DFT results

Crystal & Space group & experiment & Functional & Result \\
\hline
LiCaSb & Pnma & - & a calculation of effective masses (r²SCAN on HSE06+D3's structure, without spin-orbit coupling) & hole effective mass in the lightest direction 0.14 mₑ; hole effective mass in the heaviest direction 0.61 mₑ; energy separation to the next band at the valence band maximum 0.24 eV; minimum energy separation to the next conduction band for states near the CBM 0.00 eV; minimum VB1–VB2 splitting over states near the VBM 0.17 eV; larger of the average electron and hole effective masses in r2SCAN 0.47 mₑ \\
Cs₂CdO₂ & Ibam & - & a calculation of effective masses (r²SCAN on HSE06's structure, without spin-orbit coupling) & hole effective mass in the lightest direction 2.78 mₑ; hole effective mass in the heaviest direction 14.17 mₑ; energy separation to the next band at the valence band maximum 0.23 eV; minimum energy separation to the next conduction band for states near the CBM 2.05 eV; minimum VB1–VB2 splitting over states near the VBM 0.08 eV \\
Li₂ZnO₂ & P4₂/nmc & - & a calculation of effective masses (r²SCAN on HSE06's structure, without spin-orbit coupling) & hole effective mass in the lightest direction 2.29 mₑ; hole effective mass in the heaviest direction 2.37 mₑ; energy separation to the next band at the valence band maximum 0.00 eV; minimum energy separation to the next conduction band for states near the CBM 1.48 eV; minimum VB1–VB2 splitting over states near the VBM 0.00 eV \\
Mo₂AsTeSe₃ & P3̄m1 & - & r²SCAN+D4 & hole effective mass in the lightest direction 0.47 mₑ; energy separation to the next band at the valence band maximum 0.00 eV; mean valence-band hole mass parallel to the layers 0.47 mₑ \\
Sr₂CdZnO₄ & P2₁/m & - & a calculation of effective masses (r²SCAN on HSE06's structure, without spin-orbit coupling) & hole effective mass in the lightest direction 0.82 mₑ; hole effective mass in the heaviest direction 16.49 mₑ; energy separation to the next band at the valence band maximum 0.13 eV; minimum energy separation to the next conduction band for states near the CBM 1.40 eV; minimum VB1–VB2 splitting over states near the VBM 0.00 eV \\
SrCuScSe3 & Cmcm & - & a calculation of effective masses (r²SCAN on HSE06's structure, without spin-orbit coupling) & hole effective mass in the lightest direction 0.31 mₑ; hole effective mass in the heaviest direction 1.82 mₑ; energy separation to the next band at the valence band maximum 0.10 eV; minimum energy separation to the next conduction band for states near the CBM 0.15 eV; minimum VB1–VB2 splitting over states near the VBM 0.04 eV; splitting between the spin-up and spin-down conduction band minima 0.00 eV \\
aluminum monoselenide (AlSe) & P6₃/mmc & - & a calculation of effective masses (r²SCAN on HSE06's structure, without spin-orbit coupling) & hole effective mass in the lightest direction 0.44 mₑ; hole effective mass in the heaviest direction 3.93 mₑ; energy separation to the next band at the valence band maximum 0.48 eV; minimum energy separation to the next conduction band for states near the CBM 0.03 eV; minimum VB1–VB2 splitting over states near the VBM 0.23 eV \\
Ca₃PbS₄ & R3̄m & - & a calculation of effective masses (r²SCAN on HSE06's structure, without spin-orbit coupling) & hole effective mass in the lightest direction 0.429 mₑ; hole effective mass in the heaviest direction 0.93 mₑ; energy separation to the next band at the valence band maximum 0.75 eV \\
BaSrO₂ & P6₃/mmc & - & a calculation of effective masses (r²SCAN on HSE06's structure, without spin-orbit coupling) & hole effective mass in the lightest direction 0.70 mₑ; hole effective mass in the heaviest direction 2.03 mₑ; energy separation to the next band at the valence band maximum 0.51 eV; minimum energy separation to the next conduction band for states near the CBM 0.66 eV; minimum VB1–VB2 splitting over states near the VBM 0.10 eV; splitting between the spin-up and spin-down conduction band minima 0.00 eV \\
KBeSb & P4/nmm & - & a calculation of effective masses (r²SCAN on HSE06's structure, without spin-orbit coupling) & hole effective mass in the lightest direction 0.22 mₑ; hole effective mass in the heaviest direction 23.12 mₑ; energy separation to the next band at the valence band maximum 0.00 eV; minimum energy separation to the next conduction band for states near the CBM 1.11 eV; minimum VB1–VB2 splitting over states near the VBM 0.00 eV; larger of the average electron and hole effective masses in r2SCAN 0.33 mₑ \\
Li₅AgAs₂ & R3̄m & - & a calculation of effective masses (r²SCAN on HSE06's structure, without spin-orbit coupling) & hole effective mass in the lightest direction 0.52 mₑ; hole effective mass in the heaviest direction 1.02 mₑ; energy separation to the next band at the valence band maximum 0.00 eV; minimum energy separation to the next conduction band for states near the CBM 2.05 eV; minimum VB1–VB2 splitting over states near the VBM 0.00 eV; larger of the average electron and hole effective masses in r2SCAN 0.62 mₑ \\
Li₂MnBr₄ & Cmmm & - & r²SCAN+U & hole effective mass in the lightest direction 0.65 mₑ; energy separation to the next band at the valence band maximum 0.32 eV \\
SnSe & Pnma & hole mass 0.15 m_e (orthorhombic, density-of-states) & a calculation of effective masses (r²SCAN on HSE06+D3's structure, without spin-orbit coupling) & hole effective mass in the lightest direction 0.09 mₑ; hole effective mass in the heaviest direction 0.80 mₑ; hole density-of-states effective mass 0.37 mₑ; energy separation to the next band at the valence band maximum 0.46 eV; minimum VB1–VB2 splitting over states near the VBM 0.11 eV \\
YCuTe₂ & P3m1 & - & a calculation of effective masses (r²SCAN on HSE06+D3's structure, without spin-orbit coupling) & hole effective mass in the lightest direction 0.26 mₑ; hole effective mass in the heaviest direction 0.63 mₑ; energy separation to the next band at the valence band maximum 0.02 eV; minimum energy separation to the next conduction band for states near the CBM 1.76 eV; minimum VB1–VB2 splitting over states near the VBM 0.00 eV; larger of the average electron and hole effective masses in r2SCAN 0.52 mₑ \\
ScSiTe₃ & R3̄ & - & r²SCAN+D4 & hole effective mass in the lightest direction 0.33 mₑ; hole effective mass in the heaviest direction 6.25 mₑ; energy separation to the next band at the valence band maximum 0.00 eV; mean valence-band hole mass parallel to the layers 0.33 mₑ \\
SrHgO2 & R-3m & - & a calculation of effective masses (r²SCAN on HSE06's structure, without spin-orbit coupling) & hole effective mass in the lightest direction 0.90 mₑ; hole effective mass in the heaviest direction 2.83 mₑ; energy separation to the next band at the valence band maximum 0.00 eV; minimum energy separation to the next conduction band for states near the CBM 3.55 eV; minimum VB1–VB2 splitting over states near the VBM 0.00 eV \\
β-copper iodide & P3̄m1 & CuI (F-43m): hole mass 1.4 m_e (from emission band temperature shift, exciton-electron collision emission) & a calculation of effective masses (r²SCAN on HSE06's structure, without spin-orbit coupling) & hole effective mass in the lightest direction 1.62 mₑ; hole effective mass in the heaviest direction 20.09 mₑ; energy separation to the next band at the valence band maximum 0.00 eV; minimum energy separation to the next conduction band for states near the CBM 0.77 eV; minimum VB1–VB2 splitting over states near the VBM 0.00 eV; larger of the average electron and hole effective masses in r2SCAN 2.33 mₑ \\
LiBeSb & R3m & - & r²SCAN+rVV10 & hole effective mass in the lightest direction 0.16 mₑ; hole effective mass in the heaviest direction 0.55 mₑ; hole density-of-states effective mass 0.45 mₑ; energy separation to the next band at the valence band maximum 0.06 eV; minimum VB1–VB2 splitting over states near the VBM 0.00 eV; splitting between the spin-up and spin-down valence band maxima 0.00 eV \\
Na₂CdZnP₂ & Pmmn & - & a calculation of effective masses (r²SCAN on HSE06's structure, without spin-orbit coupling) & hole effective mass in the lightest direction 0.11 mₑ; hole effective mass in the heaviest direction 4.91 mₑ; energy separation to the next band at the valence band maximum 0.20 eV; minimum energy separation to the next conduction band for states near the CBM 0.35 eV; minimum VB1–VB2 splitting over states near the VBM 0.01 eV; larger of the average electron and hole effective masses in r2SCAN 0.27 mₑ \\
CaZn₄Se₄S & Imm2 & - & a calculation of effective masses (r²SCAN on HSE06's structure, without spin-orbit coupling) & hole effective mass in the lightest direction 0.458 mₑ; energy separation to the next band at the valence band maximum 0.57 eV \\
LiGaSeS & Cc & - & a calculation of effective masses (r²SCAN on HSE06's structure, without spin-orbit coupling) & hole effective mass in the lightest direction 0.44 mₑ; hole effective mass in the heaviest direction 2.91 mₑ; energy separation to the next band at the valence band maximum 0.23 eV; smallest r²SCAN direct gap between the first and second conduction bands near the band edge 0.51 eV; minimum VB1–VB2 splitting over states near the VBM 0.15 eV; splitting between the spin-up and spin-down conduction band minima 0.00 eV \\
Ca₆SiN₂Se & Cmmm & - & a calculation of effective masses (r²SCAN on HSE06's structure, without spin-orbit coupling) & hole effective mass in the lightest direction 0.16 mₑ; hole effective mass in the heaviest direction 0.85 mₑ; energy separation to the next band at the valence band maximum 0.10 eV; minimum energy separation to the next conduction band for states near the CBM 0.09 eV; minimum VB1–VB2 splitting over states near the VBM 0.03 eV; larger of the average electron and hole effective masses in r2SCAN 0.34 mₑ \\
LuScN₂ & P4/mmm & - & a calculation of effective masses (r²SCAN on HSE06's structure, without spin-orbit coupling) & hole effective mass in the lightest direction 0.35 mₑ; hole effective mass in the heaviest direction 0.65 mₑ; energy separation to the next band at the valence band maximum 0.00 eV; minimum energy separation to the next conduction band for states near the CBM 0.00 eV; minimum VB1–VB2 splitting over states near the VBM 0.00 eV; splitting between the spin-up and spin-down conduction band minima 0.00 eV \\
Sn₂SeS & Pmn2₁ & - & a calculation of effective masses (r²SCAN on HSE06+D3's structure, without spin-orbit coupling) & hole effective mass in the lightest direction 0.11 mₑ; hole effective mass in the heaviest direction 4.00 mₑ; energy separation to the next band at the valence band maximum 0.58 eV; minimum energy separation to the next conduction band for states near the CBM 0.56 eV; minimum VB1–VB2 splitting over states near the VBM 0.17 eV \\
PbAs2O6 & P-31m & - & a calculation of effective masses (r²SCAN on HSE06's structure, without spin-orbit coupling) & hole effective mass in the lightest direction 0.39 mₑ; hole effective mass in the heaviest direction 0.98 mₑ; energy separation to the next band at the valence band maximum 1.48 eV; minimum energy separation to the next conduction band for states near the CBM 2.09 eV; minimum VB1–VB2 splitting over states near the VBM 1.27 eV \\
ZnAlBO₄ & I4̄ & - & a calculation of effective masses (r²SCAN on HSE06's structure, without spin-orbit coupling) & hole effective mass in the lightest direction 7.02 mₑ; hole effective mass in the heaviest direction 23.05 mₑ; energy separation to the next band at the valence band maximum 0.23 eV; minimum energy separation to the next conduction band for states near the CBM 3.57 eV; minimum VB1–VB2 splitting over states near the VBM 0.10 eV \\
Na2O2 & P-62m & - & a calculation of effective masses (r²SCAN on HSE06's structure, without spin-orbit coupling) & hole effective mass in the lightest direction 2.20 mₑ; hole effective mass in the heaviest direction 5.23 mₑ; energy separation to the next band at the valence band maximum 0.00 eV; minimum energy separation to the next conduction band for states near the CBM 0.61 eV; minimum VB1–VB2 splitting over states near the VBM 0.00 eV \\
K₂ZnO₂ & Ibam & - & a calculation of effective masses (r²SCAN on HSE06's structure, without spin-orbit coupling) & hole effective mass in the lightest direction 3.12 mₑ; hole effective mass in the heaviest direction 11.67 mₑ; energy separation to the next band at the valence band maximum 0.23 eV; minimum energy separation to the next conduction band for states near the CBM 3.28 eV; minimum VB1–VB2 splitting over states near the VBM 0.12 eV \\
monoclinic GaAlO₃ & - & - & a calculation of effective masses (r²SCAN on HSE06's structure, without spin-orbit coupling) & hole effective mass in the lightest direction 2.20 mₑ; hole effective mass in the heaviest direction 6.74 mₑ; energy separation to the next band at the valence band maximum 0.68 eV; minimum energy separation to the next conduction band for states near the CBM 2.22 eV; minimum VB1–VB2 splitting over states near the VBM 0.32 eV \\
WMoTe₃Se & Pm & - & a calculation of effective masses (r²SCAN on HSE06's structure, without spin-orbit coupling) & hole effective mass in the lightest direction 0.60 mₑ; hole density-of-states effective mass 3.22 mₑ; minimum vertical separation between the two highest valence bands near the VBM 0.66 eV; minimum VB1–VB2 splitting over states near the VBM 0.44 eV \\
magnesium indium selenide (MgIn₂Se₄) & R3̄m & - & a calculation of effective masses (r²SCAN on HSE06+D3's structure, without spin-orbit coupling) & hole effective mass in the lightest direction 1.62 mₑ; energy separation to the next band at the valence band maximum 0.24 eV; minimum energy separation to the next conduction band for states near the CBM 1.15 eV; minimum VB1–VB2 splitting over states near the VBM 0.00 eV \\
3R-zirconium dichloride & - & - & a calculation of effective masses (r²SCAN on HSE06+D3's structure, without spin-orbit coupling) & hole effective mass in the lightest direction 0.45 mₑ; energy separation to the next band at the valence band maximum 3.00 eV; minimum energy separation to the next conduction band for states near the CBM 0.62 eV; minimum VB1–VB2 splitting over states near the VBM 3.00 eV \\